HfO2:La (6.25 cat%) in the monoclinic P21/c phase with compensating V_O on 1.56% of sites, epitaxial constraint: polar phase (111), biaxial strain +2%, orientation of lowest energy for this phase, 1 SQS, Hf30La2O63 | PBEsol (remark: not checked against measurements) | energy relative to the polar Pca21 film -9.7 meV per formula unit
polar orthorhombic (Pca21) Hf0.5Zr0.5O2 with Sr on 3.12% of the cation sites and compensating vacancies on 1.56% of the O sites, epitaxial constraint: polar phase (111), biaxial strain +2%, orientation of lowest energy for this phase, 1 SQS, Zr16Hf15SrO63 | r2SCAN (remark: not checked against measurements) | energy relative to the polar Pca21 film 0.0 meV per formula unit
Hf0.5Zr0.5O2:Ga (12.5 cat%) in the monoclinic P21/c phase with compensating V_O on 3.12% of sites, epitaxial constraint: polar phase (111), biaxial strain 0%, orientation of lowest energy for this phase, 1 SQS, Hf14Zr14Ga4O62 | r2SCAN (remark: not checked against measurements; the monoclinic phase is strongly distorted) | energy relative to the polar Pca21 film 11.6 meV per formula unit
monoclinic (P21/c) ZrO2 with La on 6.25% of the cation sites and compensating vacancies on 1.56% of the O sites, clamped to the polar phase's (111) plane at +2% biaxial strain, in its own lowest orientation, one quasi-random Zr30La2O63 cell | LDA (remark: not checked against measurements) | energy relative to the polar Pca21 film -3.1 meV per formula unit